First-principles data

ωB97M-V//r²SCAN+rVV10 gives trimethyl(pyrrolidino)silane adsorbed on amorphous SiO2 with 4.1 Si-CH3 per nm² (coverage 0.69 per nm², intact) (remark: not checked against measurements; one small patch, and a learned potential made the glass) an adsorption energy (negative if bound) of -0.76 eV.
r²SCAN+rVV10 gives imidazole adsorbed on amorphous Al2O3 with 7.2 OH per nm² (coverage 0.90 per nm², intact) (remark: not checked against measurements; one small patch, and a learned potential made the glass; the surface is metastable, as it has a lower form) an adsorption energy (negative if bound) of -1.55 eV.